Task: estimate the HSE06 result for hexagonal ordered Cd$_{0.75}$Zn$_{0.25}$Cr$_2$S$_4$ in No. 186.
Answer: theoretical band gap 1.89 eV

Q: What does r2SCAN give for monoclinic cobalt iridium palladium boride (Co$_{13}$Ir$_2$Pd$_2$B$_2$) in No. 10?
A: The theoretical band gap is 0.00 eV.

Task: estimate the r²SCAN+rVV10 result for monoclinic In$_3$AsS$_6$ in No. 8.
Answer: theoretical band gap 0.78 eV

Task: estimate the r²SCAN+rVV10 result for InC2 in P-3m1.
Answer: theoretical band gap 0.00 eV

Q: What does r2SCAN give for hexagonal lithium beryllium phosphide (LiBeP) in No. 186?
A: The theoretical band gap is 1.86 eV.

Task: estimate the HSE06 result for tetragonal CuPN$_2$ in No. 122.
Answer: theoretical band gap 3.29 eV

Task: estimate the r2SCAN result for monoclinic zinc indium hafnium nitride (ZnInHfN$_3$) in No. 9.
Answer: theoretical band gap 1.92 eV

Task: estimate the r2SCAN result for rhombohedral copper silicide (CuSi$_3$) in No. 166.
Answer: theoretical band gap 0.00 eV

Task: estimate the HSE06 result for trigonal sodium copper cobalt selenide (NaCuCoSe$_2$) in No. 156.
Answer: theoretical band gap 1.00 eV

Task: estimate the r2SCAN result for Ba4Mn2TaSbO11F in I4mm.
Answer: theoretical band gap 0.00 eV

Task: estimate the HSEsol result for RbPaS3 in Pm-3m.
Answer: theoretical band gap 2.14 eV

Task: estimate the r2SCAN result for Re4Os5B in P-6m2 (no spin).
Answer: theoretical band gap 0.00 eV

Task: estimate the r2SCAN result for tetragonal gold aluminum silicide (AuAl$_5$Si$_4$) in No. 115.
Answer: theoretical band gap 0.00 eV

Task: estimate the HSE06 result for Cs2AuBi in Cmcm.
Answer: theoretical band gap 1.34 eV

Q: What does HSE06 give for tetragonal AgBBr$_4$ in No. 82?
A: The theoretical band gap is 4.70 eV.

Task: estimate the r²SCAN+rVV10 result for trigonal V-Cu-Bi compound VCu$_2$Bi in No. 147.
Answer: theoretical band gap 0.00 eV

Task: estimate the HSE06 result for rhombohedral Th$_2$ScN$_3$Se in No. 160.
Answer: theoretical band gap 2.15 eV

Task: estimate the r²SCANh result for cubic Y(BH$_4$)$_3$ (yttrium tetrahydroborate) in No. 226.
Answer: theoretical band gap 5.83 eV

Q: What does r²SCAN+rVV10 give for trigonal CoSe$_2$ (cobalt diselenide) in No. 164?
A: The theoretical band gap is 0.00 eV.
In experiments on CoSe2 (pyrite, Pa-3), the band gap is 0 eV (a metal, no gap).

Task: estimate the r2SCAN result for orthorhombic manganese gold silicide (Mn$_2$Au$_3$Si) in No. 63.
Answer: theoretical band gap 0.00 eV

Task: estimate the r2SCAN result for Mn9Ir4Pd7 in P4/m.
Answer: theoretical band gap 0.00 eV

Task: estimate the r2SCAN result for In5Ge3 in P21/c.
Answer: theoretical band gap 0.00 eV

Q: What does r²SCAN+rVV10 give for tetragonal lead oxide (Pb$_3$O$_2$) in No. 129?
A: The theoretical band gap is 0.00 eV.

Task: estimate the HSE06 result for trigonal Be$_4$CaCN$_2$ in No. 164.
Answer: theoretical band gap 1.62 eV

Q: What does r2SCAN give for tetragonal La-Ir-Cu compound La$_8$Ir$_5$Cu in No. 82?
A: The theoretical band gap is 0.00 eV.

Q: What does HSE06 give for monoclinic TeO$_2$F$_2$ in No. 14?
A: The theoretical band gap is 4.10 eV.

Task: estimate the r2SCAN result for rhombohedral Cu-Zn-Sn compound Cu$_6$ZnSn in No. 166.
Answer: theoretical band gap 0.00 eV

Q: What does r²SCAN+rVV10 give for orthorhombic AlSiNSeF$_2$ in No. 63?
A: The theoretical band gap is 0.00 eV.

Task: estimate the r2SCAN result for rhombohedral ordered In$_{0.5}$Al$_{0.5}$BO$_3$ in No. 155.
Answer: theoretical band gap 4.38 eV

Q: What does r²SCAN+U give for trigonal NiAs$_2$O$_6$ in No. 162?
A: The theoretical band gap is 3.41 eV.

Task: estimate the r²SCAN+rVV10 result for tetragonal AsTeO$_4$Br in No. 85.
Answer: theoretical band gap 2.30 eV

Task: estimate the HSE06 result for tetragonal AgBS$_2$ in No. 122.
Answer: theoretical band gap 3.01 eV